Simulation summary

| crystal | case | theory | remark | result |
|---|---|---|---|---|
| low-density amorphous structure of InGaZnO4 at 5.24 grams per cubic centimetre | Zn atom (bonded to 3 O; to 4 O without the defect; 3.02 Å from the defect) at an O vacancy (charge 0; the missing O was bonded to 1 In, 1 Ga and 1 Zn; nearest metals Ga at 1.5 Å, In at 1.9 Å, Zn at 3.0 Å, Zn at 3.4 Å and Zn at 3.7 Å) | HSE06 on r²SCAN geometries | such values missed their lab check; a learned potential made the glass | quadrupole coupling C_Q of ⁶⁷Zn 49.3 MHz |
| amorphous In-Ga-Zn oxide (In:Ga:Zn = 1:1:4) | Zn atom (bonded to 6 O; to 4 O without the defect; 2.66 Å from the defect) at interstitial H (charge -1; as a hydroxyl; nearest metals Zn at 2.2 Å, Zn at 2.7 Å, In at 2.7 Å, Zn at 2.7 Å and Zn at 2.8 Å) | r²SCAN | such values missed their lab check; a learned potential made the glass; it may ionize in a larger cell; metals trap two of the electrons, and in HSE06 such forms are almost never as stable as charge +1; the sign means little, as η is near 1 | quadrupole coupling C_Q of ⁶⁷Zn 23.6 MHz; field-gradient asymmetry η 0.94 |
| In-Zn-O in the amorphous phase (In:Zn at. ratio 1:2) | Zn atom (bonded to 4 O; 3.58 Å from the defect) at an O vacancy (charge +2; the missing O was bonded to 3 In and 1 Zn; nearest metals In at 2.3 Å, Zn at 2.5 Å, In at 2.7 Å, In at 3.2 Å and In at 3.3 Å) | LAK on r²SCAN geometries | such values missed their lab check; a learned potential made the glass; the sign means little, as η is near 1 | quadrupole coupling C_Q of ⁶⁷Zn -24.3 MHz |
| In-Zn-O in the amorphous phase (In:Zn at. ratio 1:3) | Zn atom (bonded to 4 O; 3.63 Å from the defect) at interstitial H (charge -1; as H on metal; nearest metals Zn at 1.7 Å, In at 1.9 Å, Zn at 2.6 Å, Zn at 2.8 Å and Zn at 3.2 Å) | LAK on r²SCAN geometries | such values missed their lab check; a learned potential made the glass; usually not the lowest form at this charge | quadrupole coupling C_Q of ⁶⁷Zn -27.0 MHz |
| In-Zn-O in the amorphous phase (In:Zn at. ratio 1:5) | Zn atom (bonded to 4 O at 1.92 to 2.07 Å), pristine, quenched model 2 | r²SCAN | such values missed their lab check; a learned potential made the glass | quadrupole coupling C_Q of ⁶⁷Zn 29.9 MHz; field-gradient asymmetry η 0.78 |
| amorphous oxide with a metal composition of In:Ga:Zn = 5:1:3 | Zn atom (bonded to 5 O; 3.95 Å from the defect) at an O vacancy holding one H (charge -1; as H on metal; the missing O was bonded to 1 Ga and 2 Zn; nearest metals Zn at 2.0 Å, Zn at 2.0 Å, Ga at 2.1 Å, In at 2.6 Å and Ga at 3.3 Å) | HSE06 on r²SCAN geometries | such values missed their lab check; a learned potential made the glass; metals trap two of the electrons, and in HSE06 such forms are almost never as stable as charge +1 | quadrupole coupling C_Q of ⁶⁷Zn 14.4 MHz |
| amorphous oxide with a metal composition of In:Ga:Zn = 3:1:2 | Zn atom (bonded to 4 O; 3.57 Å from the defect) at an O vacancy holding one H (charge -1; as H on metal; the missing O was bonded to 2 In and 1 Ga; nearest metals Ga at 1.8 Å, In at 2.2 Å, In at 2.4 Å, Ga at 3.4 Å and Zn at 3.5 Å) | LAK on r²SCAN geometries | such values missed their lab check; a learned potential made the glass; it may ionize in a larger cell; metals trap two of the electrons, and in HSE06 such forms are almost never as stable as charge +1; the sign means little, as η is near 1 | quadrupole coupling C_Q of ⁶⁷Zn 17.0 MHz |